Calculated properties

GaGeSe [R-3m, rhombohedral], (0001)-oriented surface by r2SCAN -> surface energy per unit area 0.03 J m-2
CaSn2O3 [Pnma, orthorhombic], (001)-oriented surface by r2SCAN -> surface energy per unit area 0.48 J m-2
Nb2SeF14 [P21/c, monoclinic], (001)-oriented surface by r2SCAN+rVV10 -> surface energy per unit area 0.14 J m-2
Tl3ErSe3 [P21/m, monoclinic], (001)-oriented surface by r2SCAN -> surface energy per unit area 0.07 J m-2
Ag2CdSnSe3S [Cm, monoclinic], (010)-oriented surface by r2SCAN+rVV10 (remark: perhaps lowered by a distortion) -> surface energy per unit area 0.53 J m-2
Sc16Co24Ir7As [C2/m, monoclinic], (20-1)-oriented surface by r2SCAN -> surface energy per unit area 1.94 J m-2
Cs2Bi4Se7 [P21/m, monoclinic], (001)-oriented surface by r2SCAN -> surface energy per unit area 0.22 J m-2
Mn [P4132], (210) surface by r2SCAN -> surface energy per unit area 1.83 J m-2